Computed values

r2SCAN run on tetragonal Ca₂AsH in P4/mmm, Ge_As defect, substitution level 1/8 (remark: doubtful) finished: total magnetization of the cell = 0.333 μ_B, max. atomic spin moment ms = 0.104 μ_B
PBEsol run on rhombohedral Zr₃Ge₃N₈ in R3, neutral V_N defect (next to 1 Ge), 28-atom simulation cell (remark: doubtful: the moment doesn't fit the electron count, so bands are partly filled on this k-mesh) finished: total magnetization of the cell = 0.746 μ_B, max. atomic spin moment ms = 0.158 μ_B